DFT results

compound; space group; case; method; remark; result
β-silicon nitride; -; Sb dopant on a N site, on the N site with 3 Si neighbours at a mean 1.74 Å, net spin 0 μB at charge +2 and 1 μB at charge +1, in a metastable form at charge +2; HSE06; "it has rearranged away from the named sites; one charge is never the lowest (negative U); such barriers missed their lab check, and real ones can be far lower"; "nonradiative electron capture barrier in the Marcus approximation, charge state +2 before capture 1.34 eV; classical barrier to hole trapping by the defect in charge state +1, from configuration-coordinate curves 0.11 eV; E_b (Marcus), hole capture, q = +1 0.11 eV"
4H-SiC; P63mc; Co on Si's site, on the hexagonal site of Si, net spin 1 μB at charge 0 and 2 μB at charge -1, in a metastable form at charge -1; HISS; such barriers missed their lab check, and real ones can be far lower; E_b (Marcus), hole capture, q = -1 0.77 eV
monoclinic hafnium oxide; -; pair made of a Zr dopant on a Hf site and a vacant O site, on the O site with 4 Hf neighbours at a mean 2.20 Å, net spin 0 μB at charge 0 and 1 μB at charge -1; DD-r2SCAN; such barriers missed their lab check, and real ones can be far lower; nonradiative electron capture barrier in the Marcus approximation, charge state 0 before capture 0.01 eV
monoclinic zirconia; -; Rh dopant on a Zr site, net spin 1 μB at charge -4 and 0 μB at charge -5, in a metastable form at charge -4; DD-r2SCAN; "one charge is never the lowest (negative U); it has rearranged away from the named sites; a lower electronic state was found; one vibration describes it poorly; the host also self-traps holes; such barriers missed their lab check, and real ones can be far lower"; E_b (Marcus), hole capture, q = -5 2.14 eV